DFT results

Within r²SCAN, EuAu₂GaAl intermetallic (space group P4/nmm, no. 129) is found to have a states at Fermi level with spin-orbit coupling of 0.89 per eV per atom.